DFT results

β-Ga$_{2}$O$_{3}$, vacancy-mediated fluorine diffusion on the oxygen sublattice, charge state +3 by hybrid DFT (HSE06) (remark: The guest and the vacancy have formal charges of one sign, so they may repel, and be kept together only by the definition; this method missed its lab check) → migration energy barrier in the [0 1 0] direction 1.35 eV
(101)-oriented tetragonal RbK2PdF5 surface (#127), F (out of RbPdF) termination above F, K, K and F, from the bulk band edges by DFT (r2SCAN) → E$_{vac}$ − E$_{VBM}$ 6.48 eV